Calculations on CdZn6S7 [R3m] with HSE06 hybrid DFT yield a theoretical VBM–CBM gap of 2.77 eV.

Experimentally, unstrained Cu3N (anti-ReO3, Pm-3m) has an optical gap of 1.92 eV (UV-vis absorption). With M06, we obtain for Cu3N [Pm-3m] (+1.8% shear strain between [001] and [110]) a theoretical VBM–CBM gap of 1.84 eV.